[transition-state theory on r2SCAN+rVV10] clean (110) facet of W, reaction Mo(PhEt)2 → C16H19Mo* + H* (by C-H scission; Mo(PhEt)2 = bis(ethylbenzene)molybdenum) at a full inhibitor layer of aniline (bound by aniline → C6H6N* + ½ H2; 2.0 per nm²), in-plane cell area 1.48 nm², pressure of the gas 10 Pa (remark: not checked against measurements; a structure isn't fully relaxed; with estimated vibrations): log10 of the reaction probability per collision (250 °C) = 0.0